Crystal & Space group & Case & Functional & Remark & Result \\
\hline
dehydroxylated pyrophyllite (Al2Si4O11) & P-1 & +0.75% biaxial strain in the (001) plane & DD-PBE0 & - & calculated minimum direct band gap 8.649 eV \\
tetragonal La$_{4}$AuGa & P4/mmm & - & r2SCAN+SOC & - & calculated electronic band gap 0.00 eV \\
rhombohedral Y$_{3}$As$_{2}$ & R$\bar{3}$m & - & HSE06 & without LO-TO splitting & highest Γ-point phonon frequency 208 1/cm \\
Ta2VMoC4 & R3m & - & PBEsol & - & density of electronic states g(E) within roughly 0.2 eV on either side of the Fermi level 0.423 states/eV per atom; shear modulus (VRH average) 205.5 GPa; modulus of elasticity (Hill average) 512.1 GPa; C11 601.6 GPa; C12 175.6 GPa; C13 227.4 GPa \\